DFT results

With r²SCAN on HSE06 geometries, we obtain for Cr on Ti's site in tetragonal SrTiO3 [I4/mcm] (charge -1, spin 3/2, about C1 symmetry, nucleus: Ti with 6 O at 1.91 to 2.02 Å, 3.88 Å from the atom with the most spin, mean of 3 alike) (remark: not checked against measurements; some of the distortion may be the host's own; its structure isn't quite that of the measured centre) an e²qQ/h of ⁴⁷Ti of -6.33 MHz. With PBEsol on HSE06 geometries, we obtain for Ti on Hf's site next to a vacancy of O in HfO2 [Pca21] (charge -2, spin 1, on the O site with 4 Hf at a mean 2.18 Å, about C1 symmetry, nucleus: Ti with 6 O at 2.19 to 2.36 Å, part of the defect and with the most spin) (remark: not checked against measurements; the electron may be partly the host's own) an e²qQ/h of ⁴⁷Ti of -27.3 MHz. Calculations on Ga-site Ti (Ti_Ga) in monoclinic Ga2O3 (charge 0, spin 1/2, on the Ga site with 6 O at a mean 2.00 Å, about Cs symmetry, nucleus: Ti with 6 O at 1.96 to 2.14 Å, part of the defect and with the most spin) with HSE06 (remark: not checked against measurements) yield an e²qQ/h of ⁴⁷Ti of 38.9 MHz and a quadrupolar asymmetry parameter η_Q of 0.28. With r²SCAN on HSE06 geometries, we obtain for F on O's site next to Mg on Ti's site in rutile TiO2 [P42/mnm] (charge 0, spin 1/2, about C1 symmetry, nucleus: Ti with 5 O at 1.81 to 2.06 Å and 1 F at 2.09 Å, 2.06 Å from the atom with the most spin) (remark: this charge is never the stable one) an e²qQ/h of ⁴⁷Ti of 20.0 MHz and a net spin within the atom's Voronoi cell of -0.024 electrons. With DD-PBE0 on HSE06 geometries, we obtain for the Ti–Mg complex (Ti_Hf–Mg_Hf) in ordered Hf0.5Zr0.5O2 [Pc] (polar orthorhombic phase, Hf and Zr in alternate (001) planes, charge -1, spin 1/2, about C1 symmetry, nucleus: Ti with 7 O at 1.78 to 2.57 Å, part of the defect, 3.8 Å from the atom with the most spin) (remark: not checked against measurements; this charge is never the stable one) an e²qQ/h of ⁴⁷Ti of -31.4 MHz. With HSE06, we obtain for the Ti–P complex (Ti_Si–P_Si) in β-Si3N4 (charge -2, spin 1/2, about C1 symmetry, nucleus: Ti with 4 N at 1.93 to 1.99 Å, part of the defect and with the most spin) (remark: not checked against measurements) an e²qQ/h of ⁴⁷Ti of -60.5 MHz and a quadrupolar asymmetry parameter η_Q of 0.46. With DD-PBE0 on HSE06 geometries, we obtain for Mg on Si's site next to Ti on Si's site in 4H-SiC [P63mc] (4H polytype, charge -1, spin 1/2, on the quasi-cubic site of Si and the quasi-cubic site of Si, about C1 symmetry, nucleus: Ti with 4 C at 1.92 to 2.03 Å, part of the defect, 4.97 Å from the atom with the most spin) (remark: not checked against measurements) an e²qQ/h of ⁴⁷Ti of -18.9 MHz. With DD-PBE0 on HSE06 geometries, we obtain for the Ti–F complex (Ti_Mg–F_O) in periclase (MgO) (charge 0, spin 3/2, about Cs symmetry, nucleus: Ti with 5 O at 2.22 to 2.23 Å and 1 F at 2.28 Å, part of the defect and with the most spin) (remark: not checked against measurements) an e²qQ/h of ⁴⁷Ti of 32.3 MHz.